First-principles data

## Cd6 Co2 Ni3 Rh1 (space group Immm, orthorhombic)
PBEsol results
density of states within about 0.4 eV of the Fermi energy: 1.035 states/eV per atom
largest single-site spin moment (m_max): 0.169 Bohr magnetons

## Al2 Lu3 O2 Y3 (space group Fmmm, orthorhombic)
LDA results
density of states within about 0.4 eV of the Fermi energy: 0.578 states/eV per atom

## Al4 Ir5 Mo2 Ru1 (space group I4/mmm, tetragonal), [100] axis strained uniaxially by -1.6%
r2SCAN+SOC results
density of states within about 0.4 eV of the Fermi energy: 0.295 states/eV per atom

## NiPTe (space group P3m1)
HSE06 results
density of states within about 0.4 eV of the Fermi energy: 0.325 states/eV per atom

## Hf4S5Te3 (space group Pm), +0.8% uniaxial strain along [100]
SCAN results
density of states within about 0.4 eV of the Fermi energy: 0.129 states/eV per atom

## Sc4Te7Se (space group Cm)
HSE06 results
density of states within about 0.4 eV of the Fermi energy: 0.230 states/eV per atom

## ordered Sn0.5Si2.5Pb (space group Cm, monoclinic)
r²SCAN results
density of states within about 0.4 eV of the Fermi energy: 0.073 states/eV per atom
frequency of the highest optical mode at Γ in the computed cell: 476.6 1/cm
Sn3Si5–Pb3Si5 mixing energy (Cm endmembers as reference): 0.689 meV atom⁻¹

## Ba3 Cd1 Rh6 Zn2 (space group C2/m, monoclinic)
r2SCAN+SOC results
density of states within about 0.4 eV of the Fermi energy: 0.689 states/eV per atom

## Ge1 Nb3 V2 (space group Cmmm, orthorhombic)
LDA results
density of states within about 0.4 eV of the Fermi energy: 1.056 states/eV per atom

## In5N2PAs2 (space group Imm2)
LDA results
density of states within about 0.4 eV of the Fermi energy: 0.058 states/eV per atom

## Sc2CoAl8 (space group P4/mmm)
HSE06 results
density of states within about 0.4 eV of the Fermi energy: 0.270 states/eV per atom

## Y4Co4InGa (space group C2/m)
PBEsol results
density of states within about 0.4 eV of the Fermi energy: 0.865 states/eV per atom
spin polarisation of the electronic states near the Fermi level: -4.32 %
Hill-averaged shear modulus G_H: 39.18 GPa
Young's modulus (Voigt–Reuss–Hill average): 104.1 GPa
frequency of the highest optical mode at Γ in the computed cell: 240.9 1/cm
largest single-site spin moment (m_max): 0.259 Bohr magnetons